First-principles data

With r2SCAN+D3(BJ), we obtain for monoclinic HfO2 (space group #14) a computed E_g of 4.6 eV. Measurements on it find a band gap of 5.8 eV (monoclinic).
Calculations on a two-dimensional crystal of TaSnSe2S2 with PBE yield a computed E_g of 0.0 eV.
Calculations on KCuCl2 (space group #123) (in the AgCuCl2 lattice) with B3LYP yield a computed E_g of 2.5 eV.
Calculations on RbSbP2 (space group Fd-3m) (on the lattice of CsSbP2) with LDA yield a computed E_g of 0.0 eV.
With PBE, we obtain for a two-dimensional crystal of BiSbSTe2 (isotropic in-plane strain of -0.5%) a computed E_g of 0.8 eV.
With revPBE+D3(BJ), we obtain for 4H-ZnS (biaxial ε_∥ = -3%, (0001) plane) a computed E_g of 2.4 eV. Measurements on unstrained ZnS (4H, P63mc) find a band gap of 3.85 eV.
Calculations on Mg5Zn3Se6Te2 (space group #1) (P1-ordered, unlike-pair fraction 58%) with revPBE yield a computed E_g of 1.8 eV.
Calculations on Mg2Zn2SSe3 (space group Pm) with r²SCAN yield a computed E_g of 2.4 eV.